First-principles data

We ran DFT (PBE) on orthorhombic MgW [Cmmm] (remark: doubtful) and found that its mean Fermi velocity is 4.351 10⁵ m/s.
We ran SevenNet-0 (machine-learned potential) on tetragonal As₇Ga₈Ge [P4̄m2] (far pair) and found that its interaction energy of the pair (negative for attraction) is 0.024 eV.
When orthorhombic AlAs₂Ga₂P [Imm2] is calculated with revPBE, the calculated band gap is 1.2 eV.
We ran DFT (PBE) on triclinic Se₃TaTe₅V [P1] and found that its mean distance from Se to its 5 nearest neighbours is 2.864 Å.